Computed values

At the HISS level, a defect pair of an interstitial F atom and Ca substituting for Hf (F(i)–Ca(Hf)) in monoclinic HfO2 (net spin 1 μB at charge -2 and 0 μB at charge -3, in a metastable form at charge -3) (remark: one charge is never the lowest (negative U); such values missed their lab check) shows a vertical emission energy for recombination of a conduction band electron with the defect in charge state -2 of 1.80 eV and a vertical absorption energy for exciting an electron from the defect at charge -3 to the conduction band of 5.36 eV.